Formula & System & Functional & Remark & Heat of solution per atom at the most favorable site, relative to diamond [eV] \\
\hline
added carbon atom in amorphous W$_2$C & mean of the supercells, without zero-point correction & PBEsol on rescaled r2SCAN geometries & not checked against measurements; a learned potential made the glass & -0.18 \\